In1 N1 [#194] by GGA-PBE => density 7.956 g/cm³, mean distance to the nearest neighbour 2.380 Å, lattice constant a 3.299 Å, lattice constant c 5.707 Å, shortest distance from In to another atom 2.380 Å; vs measured: In1 N1 (P63mc): density 6.88 g/cm³